Simulation summary

W2B7 [P-3m1] by time-dependent LDA -> main EELS peak energy (TDDFT) 26.3 eV
HfW2N [P4/nmm] by time-dependent LDA -> main EELS peak energy (TDDFT) 24.8 eV
MoRe2B2 [P4/mbm] by time-dependent LDA -> main EELS peak energy (TDDFT) 27.6 eV
KLiAl2S4 [I-4] by time-dependent r2SCAN -> main EELS peak energy (TDDFT) 17.7 eV
NbTc [Pm-3m] by time-dependent LDA -> main EELS peak energy (TDDFT) 24.0 eV
antifluorite diberyllium boride by time-dependent LDA -> main EELS peak energy (TDDFT) 20.1 eV
LiMg2AlO4 [Cmmm] by time-dependent r2SCAN -> main EELS peak energy (TDDFT) 24.3 eV
aluminum [Im-3m] by time-dependent LDA -> main EELS peak energy (TDDFT) 15.4 eV
ReOs [Pmma] by time-dependent r2SCAN -> main EELS peak energy (TDDFT) 29.9 eV
Cr2B3 [Cmcm] by time-dependent LDA -> main EELS peak energy (TDDFT) 25.5 eV
Cu3Zr5Te12 [P-3m1] by time-dependent r2SCAN -> main EELS peak energy (TDDFT) 16.7 eV
W3Re2B4C3 [P3m1] by time-dependent r2SCAN -> main EELS peak energy (TDDFT) 27.8 eV
Cs2KAlCl6 [Fm-3m] by time-dependent LDA -> main EELS peak energy (TDDFT) 22.1 eV
rock-salt LiCl [Fm-3m] by time-dependent LDA -> main EELS peak energy (TDDFT) 22.2 eV
cubic Cs2TlAgCl6 by time-dependent LDA -> main EELS peak energy (TDDFT) 21.9 eV
Na2Sr2N [P-3m1] by time-dependent LDA -> main EELS peak energy (TDDFT) 6 eV